Calculated properties

We ran GGA-PBEsol on Mo substituting for Cr (site 2 of 4) in Ta3Cr8Ga (space group P3m1) (1 in 24) and found that its substitution energy is 0.37 eV. We ran r²SCAN on a (100) slab of LaIn₆ (space group P4/nbm, tetragonal) (thickness t = 9.8 Å) and found that its workfunction is 3.83 eV. When Sc3AlAs4S16 (space group I-4) is calculated with GGA-PBEsol, the maximum zone-centre phonon frequency ω_max of the modelled cell is 455.9 cm⁻¹. When a neutral Zr-on-Ti antisite (Zr_Ti) in ordered Zr₀.₅Ti₀.₅N (space group I4₁/amd, tetragonal) (32 atoms per supercell, pure elements as reference) is calculated with r2SCAN+SOC, the energy of formation is -0.05 eV. We ran HSE on Mg3Pd3Ga2 (space group Cmcm) (remark: doubtful: it includes the strain energy of another functional's geometry) and found that its E_f is -0.68 eV per atom. We ran r²SCAN on Sn substituting for Sb (Sn_Sb) in SrCu₂AsSb (space group P4/nmm, tetragonal) (substituted fraction x = 1/8) and found that its electronic density of states near the Fermi level (within about 0.4 eV) is 0.341 states/eV per atom. We ran GGA-PBEsol on a neutral Pt-on-Mo antisite (Pt_Mo) (site 1 of 4) in W₂Mo₇Pt₃ (space group Pm, monoclinic) (periodic cell with 24 atoms) and found that its mean outward NN displacement Δr around the defect is -0.002 Å and its maximum host-atom displacement is 0.068 Å. When molybdenum triselenide (space group Cmcm, orthorhombic) is calculated with LDA, the electronic density of states near the Fermi level (within about 0.4 eV) is 0.581 states/eV per atom. When a (100) slab of Ni₂Ge₃O₈ (space group C2/m, monoclinic) (thickness t = 14.1 Å) is calculated with GGA-PBEsol, the largest local magnetic moment (spin contribution) is 1.565 μB. When Te substituting for Se (Te_Se) (site 2 of 2) in InSbSe (space group Cm, monoclinic) (substituted fraction x = 1/12) is calculated with r2SCANh, the calculated largest energy gap near the Fermi level is 1.661 eV and the calculated highest occupied to lowest unoccupied eigenvalue gap is 1.661 eV. When Mg₄In₄Sn (space group I4/mmm, tetragonal) is calculated with r²SCAN, the electronic density of states near the Fermi level (within about 0.4 eV) is 0.376 states/eV per atom. When Y substituting for Ba (Y_Ba) in NaBa₃RuO₆ (space group R-3c, rhombohedral) (substituted fraction x = 1/12) is calculated with r2SCAN+rVV10 (remark: not the ground state), the net μ_spin per cell is 11 μB and the largest local magnetic moment (spin contribution) is 1.655 μB. When Ca substituting for Mg (Ca_Mg) in MgSc₂MnO₆ (space group R-3, rhombohedral) (substituted fraction x = 1/4) is calculated with GGA-PBEsol, the net μ_spin per cell is 12 μB and the largest local magnetic moment (spin contribution) is 2.518 μB. When Na₂SVO₄F₃ (space group P-1, triclinic) is calculated with r2SCAN+D3(BJ), the largest local magnetic moment (spin contribution) is 1.628 μB. We ran vdW-DF on AlB3P2As2 (space group P3m1) and found that its electronic density of states near the Fermi level (within about 0.2 eV) is 0.116 states/eV per atom. When C substituting for N (C_N) (site 3 of 6) in Zr₃Ti₂NbN₆ (space group P3m1, trigonal) (x_C = 16.7%) is calculated with LDA, the electronic density of states near the Fermi level (within about 0.4 eV) is 0.361 states/eV per atom.